Computed values

| compound | functional | result |
|---|---|---|
| a Σ27(115) grain boundary in Rh with B in hole 1 | r2SCAN (our DFT code, on a learned potential's structure, coarse mesh) | E_seg per defect -1.19 eV; E_GB 0.417 J m⁻² |
| AlCl insertion into H₃Si-SiH₂OH | ωB97M-V (PySCF, def2-TZVPD, basis: jun-cc-pV(Q+d)Z) | ΔE_rxn -44.92 kJ mol⁻¹; attacker singlet/triplet gap 318.81 kJ mol⁻¹ |
| Si migration along the Si²⁺–O–Si³⁺ path at the Si(001)/SiO₂ interface (model A, across 18, Si–O–Si bond angle 144°) under +0.7% strain | PET-MAD (a learned potential) | formation energy referenced to the atom in crystalline Si 4.16 eV; migration energy barrier 0.66 eV |
| O on Hf(0001) | r2SCAN (our DFT code, free layers: 2, layers: 6) | O adsorption energy at 1/4 ML coverage -6.42 eV; differential O adsorption energy from 1/4 to 1/2 ML -6.21 eV; differential O adsorption energy from 1/2 to 1 ML -5.49 eV; adsorbate-induced work function change at 1/4 ML -0.38 eV; perpendicular O vibrational frequency at 1/4 ML 450 1/cm |
| O₂ on the oxygen-precovered (111) surface of palladium (1/4 monolayer O) | r2SCAN (our DFT code, free layers: 2, k points: 12, layers: 4) | O₂ dissociation barrier height 0.76 eV; energy change on dissociative chemisorption of O₂ -1.17 eV; work function of the surface without the incoming O₂ 5.79 eV |
| O-covered Mo(110) prepared by dosing 20 L of O₂ at 450 K | the mean of r2SCAN and BEEF-vdW | differential O adsorption energy at the final coverage -3.62 eV; average E_ads of O -4.00 eV |
| atom of oxygen migrating along Si(0)–Si(II)–O at the model B (001) Si–SiO₂ interface (entry 30, 2.37 Å Si–Si bond, 143° Si–O–Si angle) | r2SCAN (CP2K, on a learned potential's structure) | hop reaction energy (E_FS − E_IS) 5.77 eV; migration energy barrier 5.94 eV |
| (10-13) ruthenium grain boundary (form 2) decorated with oxygen impurities at interstitial positions 1, 2 and 3 | PET-MAD (a learned potential) | E_seg per defect -1.13 eV; E_GB -1.51 J m⁻²; grain-boundary free volume 1.16 angstrom |
| In in a void of the film (site 1, with 2 Ti and 9 Si as neighbours) at a contact of amorphous Ti0.50Si0.50 on Si, sample 4 | a tunnelling model on r2SCAN (VASP, relaxed, spin orbit: False) | common logarithm of the specific contact resistance ρ_c in Ω·cm² -8.37 |
| a (10-15) grain boundary in Ru | LDA (CP2K, on a learned potential's structure) | specific resistance 0.6958 fΩ m² |
| Σ5(210) grain boundary in Cu with S in hole 1 and its roomy atom taken out and its tight atom taken out, in a 2-fold cell | PET-MAD (a learned potential) | E_seg per defect -0.582 eV; grain-boundary free volume 1.09 angstrom |
| SiHF insertion into H₃C-SiH₃ | OrbMol (a learned potential, on PBE0 structures) | insertion activation energy ΔE‡ 72.06 kJ mol⁻¹; ΔE_rxn -181.13 kJ mol⁻¹; attacker singlet/triplet gap 179.26 kJ mol⁻¹ |
| sample 5 of the contact of amorphous Ti₀.₅₀Si₀.₅₀ on silicon with Si replaced by B at plane 5, site 2 (4 Si neighbours) | a tunnelling model on HSE06+SOC | common logarithm of the specific contact resistance ρ_c in Ω·cm² -9.27 |
| S-doped Ru (10-13) GB (substitutional, loose site) | r2SCAN (our DFT code, on a learned potential's structure, coarse mesh) | E_seg per defect -0.789 eV; E_GB 0.329 J m⁻² |
| oxygen adsorbed on +9%-strained Be(0001) with a subsurface Cu layer | PET-MAD (a learned potential) | O adsorption energy at 1/4 ML coverage -5.55 eV; differential O adsorption energy from 1/4 to 1/2 ML -6.49 eV; differential O adsorption energy from 1/2 to 1 ML -6.31 eV; perpendicular O vibrational frequency at 1/4 ML 386 1/cm |
| S substituted for Ge in an amorphous Ti₀.₅₀(Si,Ge)0.50 contact layer on Si₀.₅Ge₀.₅ (wide sample 7, site 15, 5 Ti and 1 Ge neighbors) | a tunnelling model on HSE06+SOC | common logarithm of the specific contact resistance ρ_c in Ω·cm² -8.46 |